compound, symmetry, case, functional, remark, result
C2Br3N, "Cmc21, no. 36", 3 GPa, r²SCAN+D4, -, electron effective mass 1.09 mₑ
In5GaAs3Sb3, "Pmm2, no. 25", +0.75% (100) biaxial strain, HSE06 hybrid DFT, -, calculated Eg 0.00 eV
CsKPH5, Cm, -, TASK, doubtful, electron effective mass 2.56 mₑ
RuIrNi3Al5, P4mm, +3% biaxial strain in the (001) plane, rMS-RPBEl, -, DOS within ~0.2 eV of EF 0.306 states/eV per atom